SrTiO3 (perovskite, 8 f.u. cell, 1 Zn in place of Ti, 2 La in place of Sr), stress-free P1 cell, most stable ordering found, pseudocubic frame with a ≤ b ≤ c, single-domain state at 0 K, strain held fixed by r2SCAN+rVV10 with PBEsol's Born charges and ε∞ (remark: this method missed its lab check; the cell is polar, so this may be a frozen ferroelectric's response; omits the quantum motion that keeps real SrTiO3 non-polar) => average static dielectric constant 148, static ε_r (E ∥ a) 119, static dielectric constant along b 202, static dielectric constant along c 124